DFT results

According to r²SCAN, Ti<sub>2</sub>BiAs (R-3m, rhombohedral) (cell parameters taken from Zr<sub>2</sub>BiAs) has a C<sub>13</sub> of 23.55 GPa, a C<sub>33</sub> of 89.10 GPa, a C<sub>44</sub> of 29.21 GPa, a Poisson's ratio (Hill) of 0.259, a longitudinal wave velocity of the polycrystalline aggregate of 3.528 km/s and a transverse acoustic velocity v<sub>T</sub> in polycrystalline form of 2.011 km/s.

At the r²SCAN+D3(BJ) level, ScHI<sub>2</sub> (R3m, rhombohedral) shows a C<sub>13</sub> of 5.67 GPa, a C<sub>33</sub> of 33.55 GPa, a C<sub>44</sub> of 7.06 GPa and a Poisson's ratio (Hill) of 0.263.

According to PBEsol, Al<sub>2</sub>GeSe (I-42d, tetragonal) has a C<sub>13</sub> of 45.66 GPa, a C<sub>33</sub> of 91.41 GPa, a C<sub>44</sub> of 38.90 GPa, a Poisson's ratio (Hill) of 0.284, a longitudinal wave velocity of the polycrystalline aggregate of 5.303 km/s and a transverse acoustic velocity v<sub>T</sub> in polycrystalline form of 2.912 km/s.

According to PBEsol, MnNi<sub>2</sub>Al<sub>3</sub> (P4/mmm, tetragonal) (remark: not the ground state) has a C<sub>13</sub> of 139.6 GPa, a C<sub>33</sub> of 183.8 GPa, a C<sub>44</sub> of 134.3 GPa, a maximum site-projected spin moment of 2.063 Bohr magnetons, a MAE (positive for easy axis) of 0.048 meV atom⁻¹ and a MAE density (easy axis if positive) of 0.638 MJ/m³.

At the r²SCAN level, BeCd<sub>2</sub>Se<sub>2</sub>Te (P3m1, trigonal) shows a C<sub>13</sub> of 36.07 GPa, a C<sub>33</sub> of 104.7 GPa, a C<sub>44</sub> of 16.56 GPa, a Poisson's ratio (Hill) of 0.334, a longitudinal wave velocity of the polycrystalline aggregate of 3.857 km/s and a transverse acoustic velocity v<sub>T</sub> in polycrystalline form of 1.928 km/s.

At the LDA level, NbOF<sub>2</sub> (P4/mmm, tetragonal) shows a C<sub>13</sub> of 27.48 GPa, a C<sub>33</sub> of 586.5 GPa, a C<sub>44</sub> of 25.61 GPa, a Poisson's ratio (Hill) of 0.336, a longitudinal wave velocity of the polycrystalline aggregate of 7.684 km/s and a transverse acoustic velocity v<sub>T</sub> in polycrystalline form of 3.817 km/s.

At the PBEsol level, NiAs-type PtSn shows a C<sub>13</sub> of 96.26 GPa, a C<sub>33</sub> of 307.1 GPa, a C<sub>44</sub> of 64.66 GPa, a Poisson's ratio (Hill) of 0.354, a longitudinal wave velocity of the polycrystalline aggregate of 4.029 km/s and a transverse acoustic velocity v<sub>T</sub> in polycrystalline form of 1.915 km/s.

At the PBEsol level, MoFeGa (I4mm) (remark: doubtful) shows a C<sub>13</sub> of 196.7 GPa, a C<sub>33</sub> of 277.2 GPa, a C<sub>44</sub> of 145.9 GPa, a Poisson's ratio (Hill) of 0.307, a longitudinal wave velocity of the polycrystalline aggregate of 6.136 km/s and a transverse acoustic velocity v<sub>T</sub> in polycrystalline form of 3.237 km/s.

According to LDA, FeCo<sub>2</sub>Ni<sub>9</sub> (P4/mmm, tetragonal) has a C<sub>13</sub> of 206.6 GPa, a C<sub>33</sub> of 347.4 GPa, a C<sub>44</sub> of 160.7 GPa, a maximum site-projected spin moment of 2.683 Bohr magnetons, a MAE (positive for easy axis) of -0.020 meV atom⁻¹ and a MAE density (easy axis if positive) of -0.322 MJ/m³.

According to PBEsol, BaAg<sub>2</sub> (P6/mmm, hexagonal) has a C<sub>13</sub> of 26.18 GPa, a C<sub>33</sub> of 38.36 GPa, a C<sub>44</sub> of 19.27 GPa, a Poisson's ratio (Hill) of 0.312, a longitudinal wave velocity of the polycrystalline aggregate of 2.965 km/s and a transverse acoustic velocity v<sub>T</sub> in polycrystalline form of 1.549 km/s.

At the N12 level, V<sub>3</sub>Al (P4/mmm, tetragonal) shows a C<sub>13</sub> of 122.2 GPa, a C<sub>33</sub> of 274.1 GPa, a C<sub>44</sub> of 28.81 GPa, a Poisson's ratio (Hill) of 0.355, a longitudinal wave velocity of the polycrystalline aggregate of 6.737 km/s and a transverse acoustic velocity v<sub>T</sub> in polycrystalline form of 3.196 km/s.

According to r²SCAN, TiMnPd<sub>6</sub> (P4/mmm, tetragonal) (P = 10 GPa) has a C<sub>13</sub> of 197.7 GPa, a C<sub>33</sub> of 289.2 GPa, a C<sub>44</sub> of 125.2 GPa, a maximum site-projected spin moment of 4.205 Bohr magnetons, a Poisson's ratio (Hill) of 0.335 and a longitudinal wave velocity of the polycrystalline aggregate of 5.573 km/s.

According to r²SCAN, TiCo<sub>7</sub> (P-6m2, hexagonal) (remark: doubtful) has a C<sub>13</sub> of 129.5 GPa, a C<sub>33</sub> of 324.5 GPa, a C<sub>44</sub> of 63.61 GPa, a maximum site-projected spin moment of 1.883 Bohr magnetons, a Poisson's ratio (Hill) of 0.428 and a longitudinal wave velocity of the polycrystalline aggregate of 5.364 km/s.

According to PBEsol, AuCu<sub>2</sub>Ag (I-4m2, tetragonal) has a C<sub>13</sub> of 134.2 GPa, a C<sub>33</sub> of 198.7 GPa, a C<sub>44</sub> of 49.19 GPa and a Poisson's ratio (Hill) of 0.420.

At the PBEsol level, GaGeP (P3m1, trigonal) shows a C<sub>13</sub> of 34.05 GPa, a C<sub>33</sub> of 168.2 GPa, a C<sub>44</sub> of 45.89 GPa, a median energy of optical excitations of 3.754 eV, a Poisson's ratio (Hill) of 0.228 and a Vickers hardness H<sub>V</sub> from an empirical formula of 7.820 GPa.

At the r²SCAN level, MgNa2SnTe4 (I-4) (remark: doubtful: it relaxed to a cell whose proportions differ from the given one's by over 8%) shows a C<sub>13</sub> of 18.85 GPa, a C<sub>33</sub> of 16.37 GPa, a C<sub>44</sub> of 10.08 GPa, a Poisson's ratio (Hill) of 0.371, a longitudinal wave velocity of the polycrystalline aggregate of 2.591 km/s and a transverse acoustic velocity v<sub>T</sub> in polycrystalline form of 1.175 km/s.